formula & functional & remark & formation energy (against NH3(g) and H2(g)) [eV] \\
\hline
NH/Ir(100) & RPBE//rev-vdW-DF2 & the same calculation in rev-vdW-DF2 missed its lab check & 0.27 \\